Simulation summary

[r2SCAN+rVV10] C5H4F2OS2 (space group C2/c), +0.5% biaxial strain in the (100) plane: volume = 12.6 Å³/atom
[r2SCAN] CsK2AsO4 (space group No. 121), under uniaxial strain of +0.5% in the [110] direction: mean electron effective mass = 0.44 m_e
[N12] CoPt6Sn (space group P4/mmm), +1% biaxial strain in the (001) plane: net magnetic moment = 0.41 μB/atom
[PBEsol+SOC] EuCuBi (space group No. 194): largest spin moment on one atom = 6.546 μB, largest orbital moment on one atom, in size = 0.287 μB
[rev-vdW-DF2] yttrium oxyiodide (YOI) (space group No. 166), biaxial ε_∥ = +2.4%, (0001) plane: volume = 24.2 Å³/atom
[BLYP] ordered V3Te0.5Se0.5 (space group No. 143), external pressure of 3 GPa: density of states within about 0.4 eV of the Fermi level = 0.646 states/eV per atom
[r2SCAN] RbTiBr3 (space group No. 194) (remark: doubtful: the k-mesh, or the interpolation on it, may be too coarse): net magnetic moment = 0.28 μB/atom
[PBEsol] H6MnO3F3 (space group No. 160): formation energy = -1.53 eV/atom
[HSE06+D3] carbon diselenide (CSe2) (space group No. 62), external pressure of 8 GPa: calculated band gap = 1.43 eV
[r2SCAN] LiHf2N3 (space group No. 164): formation energy = -1.83 eV/atom
[PET-MAD-S 1.6 (machine-learned potential)] Cs3RbCl4 (space group Im-3m): bulk modulus = 17 GPa
[r2SCAN] LaNa2BiS4 (space group P2/m): volume = 24.6 Å³/atom
[PBEsol] Li5NI2 (space group No. 71): bulk modulus = 25 GPa
[SG4] Rb2SrSn2Te4 (space group C2/m): mean electron effective mass = 0.24 m_e
[HSE06] Cd3Sn2SeTe4 (space group No. 44): calculated band gap = 0.00 eV
[PBEsol] MnFe2Co2 (space group No. 42): longest distance from Mn to its first shell of neighbours = 2.421 Å